Compound, Space group, Case, Functional, Remark, Mean atomic volume [A^3/atom]
ordered W₀.₅Mo₀.₅S₂, P-6m2, (0001) plane strained biaxially by +4.5%, PET-OMat-S+D3(BJ) (machine-learned potential), -, 18.8
AlIn₂NAs₂, I-4m2, -, HSE06, -, 21.7
AgIrY₂C, P4/mmm, -, r²SCAN+SOC, -, 19.4
Co₂WB₄, Immm, -, r2SCAN, -, 8.1
CaS₃, Aea2, -, PBEsol, -, 21.3
AuIrY₂C, P4/mmm, -, HSE06, -, 19.2
NbW, Fd-3m, -2% uniaxial strain along [001], rSCAN, -, 16.6
SnPb₂MgTe₂S₂, P2/m, -, HSE06, -, 28.2
Sr2CN2F2, P-3m1, -0.5% uniaxial strain along [1-100], optB88-vdW, -, 16.8
ordered Cr₄Al₀.₅In₀.₅, P-1, -, MACE-MPA-0 (machine-learned potential), not the ground state, 12.9
SrBiSe3, C2/m, -, HSE06, -, 33.7
VGe₂, I4/mmm, -, PBEsol, -, 14.3
PbSnMgAs₂, Cm, -, HSE12s, -, 25.6
NiCo₃Fe₈, C2/m, -, HSE06, -, 12.0
B₄Al₂N₃P₃, C222, -, PBEsol, -, 10.4
Sr2Ru4Ge2AsP, Amm2, +1% biaxial strain in the (100) plane, AM05, -, 18.6